DFT results

RhNi2Zr5 (I4/mcm) by DFT-r2SCAN => Zr 4d projected DOS at the Fermi level (states/eV per Zr atom) 1.30, Ni 3d projected DOS at the Fermi level (states/eV per Ni atom) 0.73, Rh 4d projected DOS at the Fermi level (states/eV per Rh atom) 0.42
Nb2SiTe4 (P21/c) by r2SCAN+rVV10 => theoretical minimum direct band gap with spin-orbit coupling 0.41 eV